Calculated properties

crystal	symmetry	method	elongation ratio of the Wulff shape	flatness of the minimum-surface-energy crystal shape	relative area of the most exposed facet family in the Wulff construction [%]	surface energy weighted by Wulff facet area fractions [J m⁻²]	formation energy at a particle size of 5 nm [eV atom⁻¹]	sphericity of the Wulff shape
Pd4Al3Si	R3	r²SCAN	1.06	1	28	1.49	-0.651	0.94
rhombohedral ZrSn(BO3)2	R-3	r²SCAN	1	4.24	62	0.27	-2.585	0.659
monoclinic YZr5N6	C2/m	r2SCAN+rVV10	1	1	65	1.78	-1.817	0.81
orthorhombic Cr2SiB2	Cmmm	r²SCAN	1.07	1.09	54	2.28	-0.161	0.91